First-principles data

Calculations on a (11-20)-oriented trigonal Ni2GaAl2 surface (space group P3m1, no. 156) (d_slab = 4.0 Å) with GGA-PBEsol (remark: doubtful) yield a density of states N(E) averaged over approximately EF ± 0.2 eV of 0.698 states/eV per atom.
Calculations on AlIn2F9 (space group P-3m1) with GGA-PBEsol yield a bulk modulus B0 of 103 GPa.
With r2SCAN meta-GGA, we obtain for an atomically thin sheet of monoclinic Mo2S3Se (space group Pm, no. 6) (2-layer) (remark: doubtful) an EA of 4.08 eV.
Calculations on tetragonal Sn2ZrTiO6 (space group P4mm, no. 99) with GGA-PBEsol yield a calculated density of 5.819 g/cm3, a nearest-neighbor distance averaged over all atoms of 1.995 Å, a unit-cell parameter a of 5.544 Å, a lattice constant c of 4.388 Å and a mean bond length at the Sn site for 8-fold coordination of 2.622 Å.
Calculations on Mn substituting for W (next to 8 W) in W4Mo (space group C2/m) (1 in 28) with GGA-PBEsol yield a unit-cell parameter a of 3.143 Å, a b lattice parameter of 22.22 Å, a lattice constant c of 2.721 Å, an average distance from the dopant site to its 8 nearest neighbors of 2.708 Å and a ΔV/V (per-atom volumes) of -0.681 %.
With GGA-PBEsol, we obtain for orthorhombic KNaTaNbO6 (space group Pmmm, no. 47) a CBM effective mass of 0.39 mₑ.
With PBE0@PBE, we obtain for cubic Cd3HgTe4 (space group P-43m, no. 215) a calculated max. energy gap near EF of 1.848 eV and a calculated E_gap (HOMO-LUMO) of 1.848 eV. In the lab, Cd0.75Hg0.25Te (alloy, F-43m) shows an optical gap of 1.03 eV (film, electrodeposited, annealed at 300 C, optical absorption).
Calculations on TiBr3 (space group R-3) with PBE+D3(BJ) yield a unit-cell parameter a of 6.294 Å, a lattice constant c of 18.55 Å, a calculated density of 4.504 g/cm3, a nearest-neighbor distance averaged over all atoms of 2.568 Å and a mean spacing of neighbouring layers of 6.182 Å. Experimentally, it has a = 6.478, c = 18.632 Å (α, X-ray diffraction) and a density of 4.24 g/cm³ (rhombohedral, X-ray diffraction).